{"formula": "HfCuGe", "sg": "No. 194", "xc": "r²SCAN", "cell volume per atom [Å^3/atom]": 15.9}